DD-r2SCAN run on beta-Si3N4 (P63/m), Os on the Si site, net spin 2 μB at charge -4 and 1 μB at charge -5, in a metastable form at charge -4 (remark: one charge is never the lowest (negative U); an unsure charge correction; such values missed their lab check) finished: reorganisation energy λ for q = -4, starting at the q = -5 equilibrium geometry = 0.74 eV, Huang–Rhys factor on the q = -4 potential energy surface, starting from the q = -5 structure = 14, effective mode energy in charge state -4, one-dimensional -4/-5 configuration coordinate = 42 meV, reorganisation energy λ for q = -5, starting at the q = -4 equilibrium geometry = 0.78 eV, Huang–Rhys factor on the q = -5 potential energy surface, starting from the q = -4 structure = 15, effective mode energy in charge state -5, one-dimensional -4/-5 configuration coordinate = 44 meV
r2SCAN run on cubic CaF2 (calcium fluoride) (Fm-3m), fluorite-type structure, in tension along [111], other stresses relaxed finished: volume change at 1% tensile strain = 0.4 %, volume change at 2.5% tensile strain = 0.9 %, volume change at 5% tensile strain = 1.8 %, volume change at 7.5% tensile strain = 2.8 %, volume change at 10% tensile strain = 3.9 %
rev-vdW-DF2 with HSE06 band edges run on rhombohedral AlLaO3 (R-3c), Pt interstitial defect, with the pure elements as reservoirs (remark: a lower state may be missing; not checked against measurements) finished: formation energy (EF = Eg/2) = 7.51 eV, favoured charge state with the Fermi energy at the middle of the band gap = 2 e
RPBE + Boltzmann transport with electron-phonon scattering run on Heusler ScPd2In (Fm-3m) (remark: the same calculation in r2SCAN missed its lab check on Hall coefficients for a constant mean free path; the lattice has imaginary phonons at 295 K in one or more functionals) finished: low-field ordinary Hall constant at 295 K (positive if hole-like) = 0.416 ×10⁻¹⁰ m³/C, 295 K carrier Hall mobility (phonon scattering only) = 2.3 cm²/(V s)